Si28B6P4O75 model of BPSG with three B and two P for every 14 Si, reaction Si-O + H2S → Si-SH + H-O of one molecule with one Si-O bond, at one Si–O–B site with a 140° angle, chosen for a low-energy product, scissile bond 1.6 Å, 4 O on the attacked Si, 1 B and 1 Si on the leaving O by transition-state theory on r2SCAN+rVV10 (remark: not checked against measurements; the glass is a bond-switching model; may be several orders of magnitude too high; no tunnelling or back reaction) → lg k at 25 °C (rate constant k in s⁻¹, reactant molecule already beside the bond) -27.9, log10 of the reaction rate per bond in s⁻¹ at 25 °C, in equilibrium with the gas at 1 bar -29.7
amorphous GeS2, reaction Ge-S + H2 → Ge-H + H-S of one molecule with one Ge-S bond, at one 2.25 Å bond picked for a low transition state, with the attacked Ge bonded to 4 S, and the leaving S to 2 Ge at an angle of 104° to the bond by transition-state theory on r2SCAN+rVV10 (remark: not checked against measurements; a learned potential made the glass; other bonds change too; may be several orders of magnitude too high; the highest of 2 saddles; the molecule is no longer intact at the start; rough, as the saddle's unstable mode wasn't resolved; a higher saddle may lie on the way; no tunnelling or back reaction) → lg k at 25 °C (rate constant k in s⁻¹, reactant molecule already beside the bond) -5.0
silicon-rich hydrogenated amorphous silicon nitride (SiN:H) with 13% H (modelled as Si52N56H16), reaction Si-H + H2 → Si-H + H2 of one molecule with one Si-H bond, at one 1.49 Å bond picked for a low transition state, with the attacked Si bonded to 1 H, 2 N and 1 Si, and the leaving H to 1 Si by transition-state theory on r2SCAN+rVV10 (remark: not checked against measurements; the glass is a bond-switching model; other bonds change too; may be several orders of magnitude too high; no tunnelling or back reaction) → lg k at 25 °C (rate constant k in s⁻¹, reactant molecule already beside the bond) -21.9, log10 of the reaction rate per bond in s⁻¹ at 25 °C, in equilibrium with the gas at 1 bar -24.7
a-In2O3, reaction In-O + H2S → In-SH + H-O of one molecule with one In-O bond, attack at the In of one InO5 unit, on a typical 2.1 Å bond whose leaving O is shared by 4 In at 99°, 106° and 126° to it by transition-state theory on r2SCAN+rVV10 (remark: not checked against measurements; a learned potential made the glass; other bonds change too; the search is unsure in glasses with a metal; no tunnelling or back reaction) → lg k at 400 °C (rate constant k in s⁻¹, reactant molecule already beside the bond) 12.1, lg k at 900 °C (rate constant k in s⁻¹, reactant molecule already beside the bond) 12.6
a-Ta2O5, reaction Ta-O + H2S → Ta-SH + H-O of one molecule with one Ta-O bond, for one 1.94 Å Ta–O bond selected for low product energy, attacked Ta coordinated by 6 O, leaving O by 2 Ta, Ta–O–Ta angle 133° by transition-state theory on r2SCAN+rVV10 (remark: not checked against measurements; a learned potential made the glass; other bonds change too; the search is unsure in glasses with a metal; includes the molecule's move from another atom, where it may react more easily; the attacked bond doesn't fully break; a higher saddle may lie on the way; no tunnelling or back reaction) → lg k at 400 °C (rate constant k in s⁻¹, reactant molecule already beside the bond) -13.5, lg k at 900 °C (rate constant k in s⁻¹, reactant molecule already beside the bond) -2.2
N out-diffusion at the Si/Ti-terminated TiSi(210) surface, axes b < c < a, the most weakly bound atom of an adsorbed layer of 10.3 N atoms/nm² (10 per cell), with the others left on the surface, from its most stable site up to 2.15 Å deep to that on the surface by BEEF-vdW + harmonic transition-state theory on rescaled rev-vdW-DF2 geometries and vibrations (remark: not checked against measurements; the layer reconstructs the surface, and other reconstructions may be lower) → log₁₀(k/s⁻¹) at 200 °C -6.2, log₁₀(k/s⁻¹) at 300 °C -2.8, log₁₀(k/s⁻¹) at 400 °C -0.5
outward diffusion of F at the Ni-terminated δ-Ni2Si(100) surface, axes b < a < c, 1.9 F atoms/nm², from its most stable site up to 2.15 Å deep to that on the surface by rev-vdW-DF2 + harmonic transition-state theory (remark: not checked against measurements; rough, as the saddle is mainly a motion of other atoms; the saddle leads to a state with a displaced host atom) → log₁₀(k/s⁻¹) at 200 °C 8.8, log₁₀(k/s⁻¹) at 300 °C 9.5, log₁₀(k/s⁻¹) at 400 °C 10.0
inward transport of hydrogen atoms at the (111)-oriented molybdenum surface, 15.5 H atoms per nm² adsorbed (8 per cell), weakest-bound atom only, from its best site no deeper than 2.15 Å to the best site in the 2.15–4.3 Å depth range, remaining H left on the surface, over-the-barrier only by BEEF-vdW + harmonic transition-state theory on rescaled rev-vdW-DF2 geometries and vibrations (remark: not checked against measurements; the saddle leads to a state with another adatom moved) → log₁₀(k/s⁻¹) at 200 °C 9.8, log₁₀(k/s⁻¹) at 300 °C 10.4, log₁₀(k/s⁻¹) at 400 °C 10.8
inward diffusive transport of F at the mixed Co–Si termination of CoSi2(110), most weakly bound F adatom at a coverage of 9.9 atoms/nm² (8 per cell), the rest remaining adsorbed, from its most stable surface site to its most stable subsurface site within 2.15 Å of the surface by BEEF-vdW + harmonic transition-state theory on rescaled rev-vdW-DF2 geometries and vibrations (remark: not checked against measurements; the shallow and deep sites lie at nearly one depth; the layer reconstructs the surface, and other reconstructions may be lower; metastable, as a structure with a displaced host atom lies lower; the saddle leads to a state with another adatom moved) → log₁₀(k/s⁻¹) at 200 °C -23.9, log₁₀(k/s⁻¹) at 300 °C -17.6, log₁₀(k/s⁻¹) at 400 °C -13.2
N out-diffusion at Al-terminated Al3Ta(110), surface coverage of 4.3 N atoms per nm², 3 per supercell, most weakly adsorbed atom going from its most favorable site no deeper than 2.15 Å to its most favorable surface site, the rest left on the surface by r2SCAN+rVV10 + harmonic transition-state theory on rescaled rev-vdW-DF2 geometries and vibrations (remark: not checked against measurements) → log₁₀(k/s⁻¹) at 200 °C 0.8, log₁₀(k/s⁻¹) at 300 °C 2.9, log₁₀(k/s⁻¹) at 400 °C 4.5
inward transport of nitrogen atoms at the (100)-oriented copper surface, most weakly bound N adatom at a coverage of 5.1 atoms/nm² (3 per cell), the rest remaining adsorbed, from its most stable surface site to its most stable subsurface site within 2.15 Å of the surface by BEEF-vdW + harmonic transition-state theory on rescaled rev-vdW-DF2 geometries and vibrations (remark: not checked against measurements; metastable, as a structure with two adatoms bonded lies lower) → log₁₀(k/s⁻¹) at 200 °C -1.0, log₁₀(k/s⁻¹) at 300 °C 1.5, log₁₀(k/s⁻¹) at 400 °C 3.2
subsurface C migration toward the (0001) surface of Ti, θ_C = 1.9 nm⁻², IS: lowest subsurface minimum at depth ≤ 2.15 Å, FS: lowest on-surface minimum by RPBE + harmonic transition-state theory on rescaled rev-vdW-DF2 geometries and vibrations (remark: the same calculation in rev-vdW-DF2 missed its lab check; magnetic, but relaxed without spin) → log₁₀(k/s⁻¹) at 200 °C 3.3, log₁₀(k/s⁻¹) at 300 °C 5.1, log₁₀(k/s⁻¹) at 400 °C 6.3
a-Na2Si2O5, reaction Na-O + H2 → Na-H + H-O of one molecule with one Na-O bond, at one 2.41 Å bond picked for a low transition state, with the attacked Na bonded to 4 O, and the leaving O to 1 Si and 4 Na at angles of 76°, 89°, 112° and 137° to the bond by transition-state theory on r2SCAN+rVV10 (remark: not checked against measurements; a learned potential made the glass; other bonds change too; the search is unsure in glasses with a metal; includes the molecule's move from another atom, where it may react more easily; no tunnelling or back reaction) → lg k at 400 °C (rate constant k in s⁻¹, reactant molecule already beside the bond) 2.7, lg k at 900 °C (rate constant k in s⁻¹, reactant molecule already beside the bond) 6.9
F in-diffusion at the Al-terminated (110) surface of γ-TiAl, indices of the four-atom cell, the most weakly bound atom of an adsorbed layer of 10.2 F atoms/nm² (7 per cell), with the others left on the surface, from its most stable site on the surface to that up to 2.15 Å deep by BEEF-vdW + harmonic transition-state theory on rescaled rev-vdW-DF2 geometries and vibrations (remark: not checked against measurements; a lower route may have been missed; rough, as the saddle is mainly a motion of other atoms) → log₁₀(k/s⁻¹) at 200 °C -14.5, log₁₀(k/s⁻¹) at 300 °C -9.8, log₁₀(k/s⁻¹) at 400 °C -6.5
inward nitrogen diffusion at Al3Ti(110) (Al-terminated), most weakly bound N adatom at a coverage of 5.7 atoms/nm² (4 per cell), the rest remaining adsorbed, from its most stable surface site to its most stable subsurface site within 2.15 Å of the surface by BEEF-vdW + harmonic transition-state theory on rescaled rev-vdW-DF2 geometries and vibrations (remark: not checked against measurements) → log₁₀(k/s⁻¹) at 200 °C 8.5, log₁₀(k/s⁻¹) at 300 °C 9.3, log₁₀(k/s⁻¹) at 400 °C 9.8
inward diffusion of O at the Si-terminated Mo3Si(110) surface, the most weakly bound atom of an adsorbed layer of 10.3 O atoms/nm² (7 per cell), with the others left on the surface, from its most stable site on the surface to that up to 2.15 Å deep by r2SCAN+rVV10 + harmonic transition-state theory on rescaled rev-vdW-DF2 geometries and vibrations (remark: not checked against measurements) → log₁₀(k/s⁻¹) at 200 °C -11.5, log₁₀(k/s⁻¹) at 300 °C -7.2, log₁₀(k/s⁻¹) at 400 °C -4.2
a-HfSiO4, reaction Hf-O + H2S → Hf-SH + H-O of one molecule with one Hf-O bond, for a single site chosen for its low-energy transition state, bond length 2 Å, the Hf under attack bound to 6 O and the departing O to 1 Si and 1 Hf at 164° to that bond by transition-state theory on r2SCAN+rVV10 (remark: not checked against measurements; a learned potential made the glass; other bonds change too; the search is unsure in glasses with a metal; the attacked bond doesn't fully break; a higher saddle may lie on the way; no tunnelling or back reaction) → lg k at 400 °C (rate constant k in s⁻¹, reactant molecule already beside the bond) 8.1, log10 of the reaction rate per bond in s⁻¹ at 400 °C, in equilibrium with the gas at 1 bar 6.9, lg k at 900 °C (rate constant k in s⁻¹, reactant molecule already beside the bond) 10.3, log10 of the reaction rate per bond in s⁻¹ at 900 °C, in equilibrium with the gas at 1 bar 6.0
outward diffusion of H at the Ru(10-10) surface, the most weakly bound atom of an adsorbed layer of 14.4 H atoms/nm² (10 per cell), with the others left on the surface, from its most stable site 2.15 to 4.3 Å deep to that up to 2.15 Å deep, no tunneling by rev-vdW-DF2 + harmonic transition-state theory (remark: not checked against measurements) → log₁₀(k/s⁻¹) at 200 °C 4.0, log₁₀(k/s⁻¹) at 300 °C 5.6, log₁₀(k/s⁻¹) at 400 °C 6.7
a-GeSe, reaction Ge-Se + HCl → Ge-Cl + H-Se of one molecule with one Ge-Se bond, attack on Ge bonded to 4 Se, cleaving one typical 2.4 Å bond to Se that bridges 2 Ge at 98° by transition-state theory on r2SCAN+rVV10 (remark: not checked against measurements; a learned potential made the glass; may be several orders of magnitude too high; the highest of 2 saddles; rough, as the saddle's unstable mode wasn't resolved; a higher saddle may lie on the way; no tunnelling or back reaction) → lg k at 25 °C (rate constant k in s⁻¹, reactant molecule already beside the bond) -0.6, log10 of the reaction rate per bond in s⁻¹ at 25 °C, in equilibrium with the gas at 1 bar -10.5
gas-phase reaction Al(CH3)Cl2 → AlCl + CH3Cl by transition-state theory on r2SCAN-D4//PBE0-D3(BJ) with Lindemann falloff (remark: the same calculation in ωB97M-V missed its lab check on main-group rates; the program warned about an electronic state) → log10 of the pressure-dependent rate constant in s⁻¹ at 300 °C and 100 Pa of N2 -24.5
a-CaMgSi2O6, reaction Mg-O + NH3 → Mg-NH2 + H-O of one molecule with one Mg-O bond, at one 2.1 Å bond picked for a low transition state, with the attacked Mg bonded to 5 O, and the leaving O to 1 Si, 2 Mg and 1 Ca at angles of 94°, 96° and 163° to the bond by transition-state theory on r2SCAN+rVV10 (remark: not checked against measurements; a learned potential made the glass; other bonds change too; may be several orders of magnitude too high; the search is unsure in glasses with a metal; no tunnelling or back reaction) → lg k at 25 °C (rate constant k in s⁻¹, reactant molecule already beside the bond) -7.0, log10 of the reaction rate per bond in s⁻¹ at 25 °C, in equilibrium with the gas at 1 bar -9.1
BSG oxide with a 4:15 B-to-Si atomic ratio (simulation cell Si30B8O72), reaction Si-O + H2 → Si-H + H-O of one molecule with one Si-O bond, attack on Si bonded to 4 O, cleaving one typical 1.63 Å bond to O that bridges 2 Si at 124° by transition-state theory on r2SCAN+rVV10 (remark: not checked against measurements; the glass is a bond-switching model; may be several orders of magnitude too high; no tunnelling or back reaction) → lg k at 25 °C (rate constant k in s⁻¹, reactant molecule already beside the bond) -38.8, log10 of the reaction rate per bond in s⁻¹ at 25 °C, in equilibrium with the gas at 1 bar -40.1
inward fluorine diffusion at ScSi(010) (Sc-terminated), axes c < a < b, weakest-bound atom of a 5.2 F atoms/nm² adlayer (3 per cell), others kept on the surface, from its most stable surface site to its most stable site within 2.15 Å below the surface by r2SCAN+rVV10 + harmonic transition-state theory on rescaled rev-vdW-DF2 geometries and vibrations (remark: not checked against measurements; a lower route may have been missed; the saddle leads to a state with another adatom moved) → log₁₀(k/s⁻¹) at 200 °C -21.3, log₁₀(k/s⁻¹) at 300 °C -15.5, log₁₀(k/s⁻¹) at 400 °C -11.5
amorphous Nb2O5, reaction Nb-O + NH3 → Nb-NH2 + H-O of one molecule with one Nb-O bond, at one 1.84 Å bond picked for a low transition state, with the attacked Nb bonded to 5 O, and the leaving O to 2 Nb at an angle of 132° to the bond by transition-state theory on r2SCAN+rVV10 (remark: not checked against measurements; a learned potential made the glass; other bonds change too; the search is unsure in glasses with a metal; no tunnelling or back reaction) → lg k at 400 °C (rate constant k in s⁻¹, reactant molecule already beside the bond) 4.7, log10 of the reaction rate per bond in s⁻¹ at 400 °C, in equilibrium with the gas at 1 bar 4.7, lg k at 900 °C (rate constant k in s⁻¹, reactant molecule already beside the bond) 8.1, log10 of the reaction rate per bond in s⁻¹ at 900 °C, in equilibrium with the gas at 1 bar 6.0